DFT results

Mo(110) with one threefold-site O atom per two top-layer Mo atoms (2×1 periodicity), surface Mo atom (bonded to H, O and 10 Mo, and to O of the adsorbate; 1.1 Å below the adsorbate-free surface's top heavy atom) beside reacted CF3COOH (split into C2F3O2 (on Mo) and H (on Mo)), at a coverage of 0.89/nm² by PBEsol ΔSCF on r2SCAN+rVV10 geometries (remark: its lab check passed, but had no case like this; other products may be lower) → Fermi-referenced Mo 3d5/2 XPS binding energy calibrated to a single measured peak 228.17 eV, binding energy offset of the molybdenum 3d5/2 photoemission peak from the substrate's own peak 0.27 eV
NiCl2 (10-14), reaction Ni(CH3CN)* + CH3CN(g) → Ni(CH3CN)2* at a top Ni atom (originally bonded to 5 Cl), surface unit cell of 1.44 nm² by ωB97M-V//r2SCAN+rVV10 (remark: not checked against measurements) → reaction energy of the ligand's uptake 0.14 eV
transition state in the aqueous cleavage of the Al-N bond of Al(OH)2(H2O)-NHAl(OH)2(H2O) (a cluster model of AlN) by water, 3 further explicit waters, in pure water, hydrolysis; at this point: Al-N breaks by ωB97M-V/SMD//B3LYP-D4 → WBI(Al–N_leaving) 0.09, IAO-derived charge of the aluminum center 1.52 e, IAO atomic charge on the departing N atom -1.08 e
clean ruthenium (0001) surface, reaction [C3H7O]* + Ru(EtCp)2 → EtCp* + [C3H7O]Ru(EtCp) (Ru(EtCp)2 = bis(ethylcyclopentadienyl)ruthenium) at a full inhibitor layer of isopropanol (bound by iPrOH → C3H7O* + ½ H2; 3.8 per nm²), 10 Pa gas pressure, 1.57 nm² cell by transition-state theory on r2SCAN+rVV10 (remark: not checked against measurements; from a constrained structure, not a true saddle; the products lie above the transition state; the top may be a constrained point on the way into the layer; with estimated vibrations) → log10 of the attempt frequency for reaction from the adsorbed state in s⁻¹ at 250 °C 12.8, log10 of the forward rate constant from the adsorbed state (s⁻¹) at 250 °C -4.6
missing O atom with S added, near the boundary of amorphous Al2O3 on amorphous InGaZn4O7, distance from interface 1 into the amorphous Al2O3: 0.1 Å by DFT-HSE06 (remark: one site in one model; a nearby site is lower; a lower state of another sort isn't counted; a lower structure may be missing; the defect moves or rebonds away from this site; its depth differs with its charge; not checked against measurements) → passivation reaction energy (negative if exothermic) exchanging atoms with orthorhombic S8 (Fermi level at mid-gap of amorphous InGaZn4O7) 0.52 eV, passivation reaction energy using H2S as the source and giving off H2 (negative for exothermic), with EF at mid-gap of amorphous InGaZn4O7 0.94 eV
gas-phase dissociative ionization e⁻ + CH2SiMe3 → CH3Si(CH)(CH3)2 + H⁺ + 2 e⁻, parent molecule: trimethylsilylmethyl radical by B2GP-PLYP-D3(BJ)//ωB97X-D3(BJ) (remark: not checked against measurements) → thermochemical threshold Eth(0 K) 17.91 eV
the reaction Co(acac)3(g) + Al(C2H5)3(g) → CoAl(s) + 15/2 C2H4(g) + 6 CO(g) + 3 H2(g), acac: acetylacetonate by rev-vdW-DF2 (remark: this method missed its lab check, putting depositions too far uphill) → ΔEel for the reaction 12.58 eV, ΔG at 200 °C with each gas at 1 bar 0.69 eV, ΔG at 300 °C with each gas at 1 bar -1.46 eV, ΔG at 400 °C with each gas at 1 bar -3.60 eV
Al in Fm-3m, Si-O pair (Si on Al's site and interstitial O), 108-site supercell, 4.41 Å apart, sharing 1 host neighbour, O beside 4 Al by DFT-r2SCAN → shortest O-Al interatomic distance 1.87 Å
clean Si(001)-2x1 with its in-plane lattice constant changed by −3.0%, reaction BH3(g) → BH2* + H* (dissociative adsorption) at the two atoms of one dimer (bare Si and bare Si), surface cell area 2.22 nm² by HSE06-D3(BJ)//r2SCAN+rVV10 (remark: not checked against measurements) → binding energy before reaction (negative if bound) -2.07 eV, energy change on going from the separated reactants to the product -2.02 eV
C14 MoBe2 in P63/mmc, r2SCAN-optimized geometry by r2SCAN + Boltzmann transport with a constant mean free path (remark: not checked against measurements) → orbital MR (B ⊥ I, Bλ = 100 T nm, three-axis average) 2.9 %, orbital MR (B ⊥ I, Bλ = 1000 T nm, three-axis average) 65 %, three-axis-averaged longitudinal orbital magnetoresistance at Bλ = 100 T·nm 1.2 %, three-axis-averaged longitudinal orbital magnetoresistance at Bλ = 1000 T·nm 21 %
freestanding HfO2 membrane with (-111) faces and 6 cation layers, derived from the monoclinic P21/c polymorph, bare, doped with 2 N for O and 1 O vacancy per 44 Å² cell, dopants in the second cation layer by LDA on r2SCAN+rVV10 geometries (remark: not checked against measurements) → energy of solution of nitrogen from NH3, releasing H2O 3.104 eV per N, E_vac offset change vs. undoped film (dopant-side face − far face) 0.29 eV
a bilayer of MoSSe (S-Mo-Se from the bottom) on WSe2 in AbA BaB stacking, sites lettered from the bottom, anions in capitals, strained to a common lattice by r2SCAN+rVV10 (remark: not checked against measurements) → VBM at K relative to the vacuum level above -4.689 eV, proportion of the valence-band-edge state localised in layer 1 from the bottom 100 %, proportion of the valence-band-edge state localised in layer 2 from the bottom 0.00 %, K-valley conduction band edge Ec relative to the vacuum level on the upper side -3.999 eV, projected weight of the lowest-energy conduction band state on layer 1 from the bottom 0.00 %, projected weight of the lowest-energy conduction band state on layer 2 from the bottom 100 %
AlAs, In_Al, Δμi = 0 for all elements, relative to the elemental phases by rev-vdW-DF2 with HSE06 band edges (remark: not checked against measurements) → energy of defect formation with the Fermi level at the gap centre 0.81 eV, favored charge state for the Fermi level at the gap center 0.00 e
SiHI2 surface species on a NiSi2(111) slab with silicon termination by r2SCAN+rVV10//rev-vdW-DF2 (remark: the same calculation in rev-vdW-DF2 missed its lab check) → formation energy w.r.t. HI(g) + SiH4(g) + H2(g) -2.60 eV
gaseous SiMe(NEt2), name: (diethylamido)(methyl)silicon by ωB97M-V//ωB97X-D3(BJ) → Si 3p AO contribution to the ionized MO (vertical ionization) 47 %, Si 3s AO contribution to the ionized MO (vertical ionization) 28 %, C 2p AO contribution to the ionized MO (vertical ionization) 14 %, H 1s AO contribution to the ionized MO (vertical ionization) 4 %, root-mean-square (RMS) radius of the orbital from which the electron is removed in vertical ionization 1.7 Å
glassy GeO2, reaction Ge-O + H2 → Ge-H + H-O of one molecule with one Ge-O bond, averaged over 3 representative bonds by r2SCAN on r2SCAN+rVV10 geometries (remark: the same calculation in r2SCAN+rVV10 missed its lab check on reaction energies; a learned potential made the glass; reducing the cations instead may be far more favourable) → energy of the product minus that of the free molecule plus the empty glass 0.47 eV
gas-phase reaction GaFCl2 → GaCl2 + F by PBE0-D3(BJ) → length of the Ga-F bond to the dissociating ligand before dissociation 1.725 Å, summed Wiberg-Mayer bond order to the departing ligand 0.70, relaxed bond stiffness (inverse compliance) of the bond being cleaved 447 N/m, net charge on the dissociating ligand in the undissociated reactant from Bader analysis -0.70 e, electronic dissociation energy to unrelaxed fragments 498 kJ/mol
single Mo adatom on Sb-substituted Cu(100) (Sb in 1/4 of the top layer) by r2SCAN+rVV10 (remark: a lower site may have been missed; the adatom is metastable, as it's lower once it enters or rearranges the surface; the added element's arrangement is assumed) → energy change upon incorporation by exchange with a surface atom -1.856 eV
clean (0001)-oriented α-Al2O3 surface, surface O atom (bonded to 5 Al; 2.1 Å below the adsorbate-free surface's top heavy atom; one of 3 alike) beside the adsorbed product of the step SiMe3Cl → SiMe3* + Cl*, at a coverage of 0.73/nm² by r2SCAN ΔSCF on r2SCAN+rVV10 geometries (remark: its lab check passed, but had no case like this; the product may have lower forms) → oxygen 1s ionisation energy referred to the adsorbate-free surface's vacuum level after calibration against a single measured line 535.86 eV, binding energy offset of the oxygen 1s photoemission peak from the substrate's own peak 0.52 eV, initial-state contribution to the substrate-referenced oxygen 1s binding-energy shift 0.58 eV, final-state contribution to the O 1s core-level shift relative to the substrate peak -0.06 eV
β-Si3N4(0001) slab whose surface carries 6.0 F atoms and 6.0 NH species per nm², etch step (*N)SiF3 + *Si-F → *N-*Si + SiF4(g), where the two that stay were already bonded before the step (SiF4 leaving, with a neighbour's F; once the site has reacted with 2 HF), surface unit cell of 1.50 nm² by rev-vdW-DF2//r2SCAN+rVV10 (remark: r2SCAN+rVV10 missed its lab check on desorption) → overall reaction energy to the desorbed products 2.78 eV
clean (10-10) surface of AlN following HF adsorption to a coverage of 9.7 molecules/nm², removal of one surface atom as AlF3(g), surface unit cell of 0.93 nm² by HSE06//r2SCAN+rVV10 (remark: not checked against measurements; a rebuilt layer, which a real surface needn't reach; an upper bound) → removal energy at the easiest site found, with any ligands taken from the surface 2.23 eV
reaction Al(N(CH3)2)2* → Al(N(CH3)2)* + N(CH3)2* on Al-terminated θ-CuAl2(001) by RPBE//rev-vdW-DF2 (remark: the surface itself rearranges) → transition-state energy relative to the adsorbed reactant 0.85 eV
amorphous oxide with a metal composition of In:Ga:Zn = 2:1:3, Zn atom (neighbours O at 1.89, 1.89 and 1.94 Å; nearest metal Zn at 2.94 Å; 2.18 Å from the defect) at an O vacancy (charge +1; the missing O was bonded to 1 In, 1 Ga and 1 Zn; nearest metals Ga at 2.0 Å, Zn at 2.2 Å, In at 2.3 Å, In at 2.9 Å and Zn at 3.2 Å) by LAK on r2SCAN geometries (remark: not checked against measurements; a learned potential made the glass; the isotropic part lacks core polarization; this form is never the stable one in HSE06) → isotropic part of the ⁶⁷Zn hyperfine interaction 7.9 MHz, ⁶⁷Zn hyperfine principal value (smallest in magnitude) 3.7 MHz, ⁶⁷Zn hyperfine tensor eigenvalue of second-largest magnitude 5.3 MHz, largest-magnitude principal value of the ⁶⁷Zn hyperfine tensor 14.7 MHz
gas-phase reaction ZrMe4 + H2S → ZrMe3(SH) + CH4 by transition-state theory on ωB97M-V//PBE0-D3(BJ) (remark: not checked against measurements; the barrier from the reactants' complex may be much higher) → common logarithm of the pseudo-unimolecular rate constant in s⁻¹ at 200 °C with the co-reactant at 100 Pa 0.0, common logarithm of the pseudo-unimolecular rate constant in s⁻¹ at 300 °C with the co-reactant at 100 Pa 0.6, common logarithm of the pseudo-unimolecular rate constant in s⁻¹ at 400 °C with the co-reactant at 100 Pa 1.1
Zr + Ag system (two neutral atoms in free space), unrestricted formalism, lowest electronic state obtained by scalar-relativistic r2SCAN → difference between the numbers of majority- and minority-spin electrons at 0.3 Å 1, difference between the numbers of majority- and minority-spin electrons at 0.35 Å 3, difference between the numbers of majority- and minority-spin electrons at 0.4 Å 3, difference between the numbers of majority- and minority-spin electrons at 0.5 Å 3, difference between the numbers of majority- and minority-spin electrons at 0.6 Å 5, difference between the numbers of majority- and minority-spin electrons at 0.7 Å 3
WO3 in P21/c, Al on W's site by DFT-r2SCAN → number of unpaired electrons in the +2 charge state 1, number of unpaired electrons in the +1 charge state 0.0, number of unpaired electrons in the 0 charge state 1, number of unpaired electrons in the -1 charge state 0.0, number of unpaired electrons in the -3 charge state 0.0
coherent epitaxial V film on Al(111) by RPBE (remark: the same calculation in r2SCAN+rVV10 missed its lab check on wetting) → energy change per atom on transferring metal from its unstrained bulk to monolayer 1 (negative when it wets) 0.84 eV, formation energy per atom of monolayer 2 relative to the unstrained bulk metal -0.17 eV, formation energy per atom of monolayer 3 relative to the unstrained bulk metal 0.13 eV, energy per unit area to cover the bare substrate with one monolayer taken from the bulk metal 1.87 J m-2, average energy per atom to desorb the whole first monolayer as free atoms 3.99 eV, energy per atom to bury the first monolayer beneath the top substrate layer -1.00 eV
4-atom Mo cluster on TiN(111) capped by 1 ML O occupying the N sites of the following layer, unreacted with the surface by DFT-PBEsol (remark: the same calculation in r2SCAN+rVV10 missed its lab check; an idealized termination) → energy of the heaped or upright form less the flat-lying form -0.28 eV
*SiClF → *SiF + *Cl on the Co/Si-terminated CoSi(100) facet by harmonic transition-state theory on r2SCAN+rVV10//rev-vdW-DF2 (remark: the same calculation in rev-vdW-DF2 missed its lab check on barriers; the saddle has no imaginary mode on a rigid slab; the slab's lower magnetic state isn't used) → log10 of the rate constant of the forward reaction in s⁻¹ at 200 °C 8.7, log10 of the rate constant of the forward reaction in s⁻¹ at 300 °C 9.5, log10 of the rate constant of the forward reaction in s⁻¹ at 400 °C 10.0, log10 kb (s⁻¹ per site, unit coverages) at 300 °C 10.5
gas-phase reaction Mo(N(CH3)2)4 → Mo(N(CH3)2)3(CH3N) + CH3 by RPBE//PBE0-D3(BJ) (remark: not checked against measurements) → reaction enthalpy ΔrH at T = 298 K 119.5 kJ/mol
FCC Cu(111)–HCP Ru(0001) contact, most stable of 3 small samples, stacked bottom to top, 13:12 surface unit cells, max. strain 1.4%, 16° twist between close-packed directions, the two interfacial planes randomly intermixed (~25% of atoms exchanged) by RPBE (remark: the same calculation in r2SCAN missed its lab check; the mixing is imposed, and needn't be stable) → interfacial work of adhesion between the Cu underlayer and the Ru overlayer, with the demixing contribution included 2.17 J m-2
SiF2CH3* → CH3* + SiF2* reaction on silicon-terminated IrSi(011) (axes b < a < c) by r2SCAN+rVV10//rev-vdW-DF2 (remark: the same calculation in rev-vdW-DF2 missed its lab check) → transition-state energy relative to the adsorbed reactant 0.62 eV